Compound & Symmetry & System & Method & Remark & Result \\
\hline
Si & - & complex formed by substitutional Ga and substitutional N, charge 0, atom: Si with 1 N at 1.87 Å and 3 Si at 2.38 to 2.43 Å, 1.9 Å from the defect & PBEsol ΔSCF on r2SCAN geometries & such values missed their lab check; one k-point can split like atoms by about 0.3 eV; the frozen core may make Si's shifts 10 to 20% too large & ΔE$_B$(Si 2p) relative to the perfect crystal 0.96 eV \\
[PtCl(OH)3(H2O)2](aq) + H⁺(aq) + Cl⁻(aq) = [PtCl2(OH)2(H2O)2](aq) + H2O & - & - & LC-ωPBE-D3(BJ)/SMD//B3LYP-D4 with no outer waters and a literature proton hydration energy & not checked against measurements, and ωB97M-V/SMD's mean absolute error on binding constants is 8.1 log units & log10 equilibrium constant (25 °C) 14.1 \\
gaseous IrO2Br2⁺ & - & singlet, cation of: dibromodioxoiridium & r2SCAN-D4//ωB97X-D3(BJ) & - & E(triplet) − E(singlet) 0.17 eV \\
silicon nitride wet-etch step in which aqueous HF with HCl breaks the Si-N bond of the model cluster Si(NHSiH$_3$)$_2$F-NHSiH$_3$ & - & microsolvated by 3 additional H2O, c(preassociated etchant) = 1 mol/L, associative path & ωB97M-V/SMD//B3LYP-D4 & this method missed its lab check & electronic complexation energy (reactant complex minus separated reactants) -47.2 kJ mol⁻¹; electronic energy of transition state 1 (silicon–fluorine bond formation) referenced to the infinitely separated reactants -44.9 kJ mol⁻¹; electronic energy of INT1 (adduct) relative to the isolated reactants -104.3 kJ mol⁻¹; electronic energy of the second saddle point (H transfer) relative to the separated-reactant asymptote -95.7 kJ mol⁻¹; electronic energy of the adduct intermediate IM2 with respect to the separated reactants -114.7 kJ mol⁻¹; electronic energy of TS3 (Si–O bond formation) relative to separated reactants -103.9 kJ mol⁻¹ \\
fluorinated wurtzite ZnO(10-10), with 11.9 F per nm² & - & ligand transfer F* + TiCl4 → Cl* + TiFCl3, which hands Cl to a top Zn atom (originally bonded to 4 F and 1 O), 1.34 nm² cell & RPBE//r2SCAN+rVV10 & not checked against measurements; the surface is metastable, as it has a lower form & reaction energy ΔE = E(separated products) − E(separated reactants) -0.62 eV; reaction energy from the separated reactants to the adsorbed products, before desorption 1.09 eV \\
gas-phase reaction between GeCl$_4$ and SiH$_3$ yielding GeCl$_3$ and SiH$_3$Cl by abstraction & - & - & r2SCAN-D4//ωB97X-D3(BJ) & the same calculation in ωB97M-V missed its lab check on activation energies & enthalpy of activation at 298 K (doublet pathway, from separated reactants) 3.9 kJ mol⁻¹ \\
wurtzite GaN & P63mc & interstitial Fe, charge +3, spin 5/2, about C3v symmetry, nucleus: Fe with 3 N at 1.94 Å and 6 Ga at 2.43 to 2.54 Å, part of the defect and with the most spin & DFT-HSE06 & transition-metal guests' couplings missed their lab check; the orbital term is left out, and may be large & A$_{iso}$(⁵⁷Fe) -14.0 MHz; ⁵⁷Fe dipolar hyperfine parameter A$_{dip}$ (A∥ = A$_{iso}$ + 2A_dip) -0.46 MHz \\
single Hf atom on freestanding 1T-SnS$_2$ monolayer with two S vacancies at nearest sites on opposite faces & - & - & RPBE on r2SCAN+rVV10 geometries & the same calculation in r2SCAN+rVV10 missed its lab check & energy of the transition state for crossing the sheet, with the free atom as zero -5.43 eV; transition-state energy for passing through the sheet, relative to an adatom on the pristine sheet 0.56 eV \\
amorphous oxide of Ga and Zn in the atomic ratio 1:2 & - & Ga atom (bonded to 4 O; to 5 O without the defect; 3.77 Å from the defect) at interstitial H (charge -1; as H on metal; nearest metals Zn at 1.6 Å, Zn at 1.6 Å, Zn at 2.6 Å, Zn at 2.8 Å and Zn at 3.5 Å) & LAK on r2SCAN geometries & such values missed their lab check; a learned potential made the glass; usually not the lowest form at this charge; includes a lasting rearrangement of the glass & quadrupole interaction constant C_Q of the ⁷¹Ga nucleus -15.3 MHz \\
hydrogenated a-Si containing 10 atomic percent hydrogen (represented by H$_{12}$Si$_{108}$) & - & reaction Si-Si + H2 → Si-H + H-Si of one molecule with one Si-Si bond, for cleavage of one 2.37 Å bond selected for a low saddle-point energy, between the attacked Si (bonded to 4 Si) and the leaving Si (bonded to 4 Si, at 84°, 121° and 131° to the bond) & r2SCAN+rVV10 & barely checked against measurements; a learned potential made the glass; other bonds change too; some cells of the glass have a lower form; probably about 0.2 eV too low, to judge by coupled cluster on molecules; the highest of 2 saddles; a higher saddle may lie on the way & energy of the activated complex relative to the free gas and the bare glass 1.06 eV \\
F at the Σ7 (321)[-111] symmetric tilt grain boundary in bcc Mo & - & interstitial, 1.08 solute atoms per nm² & PBEsol + Landauer transport & the same calculation in r2SCAN missed its lab check on pure metals' clean boundaries; may not be converged & solute-induced increase in specific grain boundary resistance 0.051 fΩ m²; areal resistance 0.790 fΩ m²; 1 − T̄ (T̄ = mean electron transmission probability) 49.3 %; Landauer G/A 0.6246 ×10¹⁵ S/m² \\
InGaZnO$_4$ & P2/m & complex formed by substitutional Si on the Ga site and an O self-interstitial, Ga and Zn ordered in rows, charge +1, C1 but nearly Cs symmetry, local vibrational mode: the 2nd highest of 4, mainly a stretch of O-Si & RPBE at r2SCAN's lattice & its lab check passed, but had no case like this & vibrational frequency in the harmonic approximation 793 cm⁻¹ \\
Σ9 (111)/(-1-15)[1-10] asymmetric tilt grain boundary in rock-salt TiC & - & - & DFT-r2SCAN & not checked against measurements & W$_{sep}$ 3.81 J/m2 \\
hydroxylated monoclinic ZrO$_2$($\bar{1}$11) with 4.5 bridging OH nm⁻² & - & reaction O-H* + MoO2Cl2 → O-MoO2Cl* + HCl at a full inhibitor layer of (dimethylamino)trimethylsilane (bound by SiMe3(NMe2) + H* → SiC3H9* + C2H7N; 3.0 per nm²), at a gas pressure of 10 Pa, in a 1.33 nm² simulation cell & transition-state theory on ωB97M-V//r2SCAN+rVV10 & not checked against measurements; from a constrained structure, not a true saddle; the top may be a constrained point on the way into the layer; with estimated vibrations & decadic logarithm of the rate coefficient in s⁻¹ for reaction out of the adsorbed state at 400 °C 3.0 \\
180° wall between polar domains on the (11$\bar{2}$0) plane of wurtzite BeO & - & armchair 180° wall, a-lattice strained biaxially by +2%, ⊥ P$_s$ & DFT-PBEsol & not checked against measurements & domain-wall energy 231.1 mJ/m²; domain-wall motion barrier per unit wall area 251.8 mJ/m²; polarisation change across the domain wall 235.9 μC/cm2 \\
polar orthorhombic (Pca21) ZrO2 with Y on 6.25% of the cation sites, Ga on 6.25% of the cation sites and compensating vacancies on 3.12% of the O sites & - & stress-free, one quasi-random Zr28Y2Ga2O62 cell, single domain, axis 1 the long one and 3 along the polarization as counted from fluorite & DFT-r2SCAN & not checked against measurements; the polar phase is strongly distorted & C$_{44}$ 64 GPa; C$_{55}$ 53 GPa; C$_{66}$ 89 GPa \\